First-principles data

crystal & system & theory & remark & result \\
\hline
non-crystalline Ga-Zn oxide of metal composition Ga:Zn = 1:5 & nearest metal to an H on metal at an O vacancy holding one H (charge -1; with two electrons trapped on metals) & r2SCAN meta-GGA & such values missed their lab check; a learned potential made the glass; some sites may ionize in a larger cell; most sites are probably less stable than at charge +1 & magnitude of the ⁷¹Ga quadrupole coupling constant C_Q, averaged over 4 sites where the metal is Ga 15.2 MHz; lowest absolute value of e²qQ/h (C_Q) for ⁷¹Ga among 4 such sites occupied by gallium 9.1 MHz; absolute ⁷¹Ga C_Q (highest of 4 sites where that metal is Ga) 22.4 MHz; SD (1σ) of absolute ⁷¹Ga C_Q values (4 Ga sites) 7.0 MHz \\
amorphous Ga$_{2}$O$_{3}$ & nearest metal to an H on metal at an O vacancy holding one H (charge +1) & r2SCAN meta-GGA & such values missed their lab check; a learned potential made the glass; some sites include a lasting rearrangement of the glass & magnitude of the ⁷¹Ga quadrupole coupling constant C_Q, averaged over 24 sites where the metal is Ga 20.3 MHz; lowest absolute value of e²qQ/h (C_Q) for ⁷¹Ga among 24 such sites occupied by gallium 6.6 MHz; absolute ⁷¹Ga C_Q (highest of 24 sites where that metal is Ga) 41.3 MHz; SD (1σ) of absolute ⁷¹Ga C_Q values (24 Ga sites) 8.0 MHz; mean ⁷¹Ga quadrupolar coupling strength C_Q (magnitude) over 14 sites bonded to 3 O and 1 H 21.8 MHz; mean ⁷¹Ga quadrupolar coupling strength C_Q (magnitude) over 10 sites bonded to 4 O and 1 H 18.3 MHz \\
amorphous InGaZnO$_{4}$ generated with a cooling rate of 3 K/ps & nearest metal to an H on metal at interstitial H (charge -1) & r2SCAN meta-GGA & such values missed their lab check; a learned potential made the glass; some sites include a lasting rearrangement of the glass; most sites probably have a lower form & magnitude of the ⁷¹Ga quadrupole coupling constant C_Q, averaged over 7 sites where the metal is Ga 14.1 MHz; lowest absolute value of e²qQ/h (C_Q) for ⁷¹Ga among 7 such sites occupied by gallium 7.1 MHz; absolute ⁷¹Ga C_Q (highest of 7 sites where that metal is Ga) 26.9 MHz; SD (1σ) of absolute ⁷¹Ga C_Q values (7 Ga sites) 7.2 MHz \\